Within r2SCAN, the Ga_Co defect (site 2 of 3) in Ti₆Co₅Cu (#71) (1 in 10) is found to have a substitution energy of 0.1 eV. Sn substituting for Sc in ScIn3S6 (P21/m) (1 in 4) was studied in HSE06 (remark: doubtful: it includes the strain energy of another functional's geometry), where its substitution energy equals 4.7 eV. Within r2SCAN, the Hf_Sc defect in C15 ScIr₂ (#227) (1 in 8) is found to have a substitution energy of 0.3 eV. Within PBEsol, the Te_S defect (site 4 of 4) in K₄PdP₂S₈ (#2) (1 in 16) is found to have a substitution energy of 0.8 eV. Na substituting for Sr in SrIrRh2Ga4 (R-3m) (1 in 4) was studied in r2SCAN, where its substitution energy equals 1.4 eV. Within optB86b-vdW, Pt substituting for Ti in TiRh3 (Pm-3m) (1 in 8) (remark: doubtful: it includes the strain energy of another functional's geometry) is found to have a substitution energy of 2.6 eV. The Hf_Zr defect (13-fold site) in Zr₄MoIn₃ (#123) (1 in 16) was studied in HSE06, where its substitution energy equals 0.0 eV. Within PBEsol, As substituting for Te (3-fold site) in BaScAuTe3 (Cmcm) (1 in 18) (remark: doubtful) is found to have a substitution energy of 0.8 eV. Ge substituting for Ga in GaAl2P3 (P31m) (1 in 6) was studied in PBEsol, where its substitution energy equals 1.4 eV. Ta substituting for Nb in Zr3NbCu2 (P4/mmm) (1 in 4) was studied in PBEsol, where its substitution energy equals 0.1 eV. The Nb_Ni defect in B2 NiAl (1 in 16) was studied in HSE06 (remark: doubtful), where its substitution energy equals 2.4 eV. Within HSE06, the S_N defect in Ti₂ZnN MAX phase (1 in 8) (remark: doubtful: it includes the strain energy of another functional's geometry) is found to have a substitution energy of 2.7 eV. Cu substituting for Zn in a sheet of ZnIn2Se4 (1 in 4) was studied in PBEsol, where its substitution energy equals 1.4 eV. The In_Cu defect (4-fold site) in Cu₄O₃ (#141) (1 in 16) was studied in PET-OMat-S (machine-learned potential), where its substitution energy equals -0.9 eV. Within PBEsol, In substituting for Al in Ga3AlN4 (Fmm2) (1 in 4) is found to have a substitution energy of 3.3 eV. Within PBEsol, P substituting for O in rutile VO2 (P42/mnm) (1 in 16) is found to have a substitution energy of 5.8 eV.